DFT results

Q: What does PBEsol-1/2 give for IrSe2 (Pnma) (on the r2SCAN structure)?
A: The calculated min. direct gap is 0.59 eV.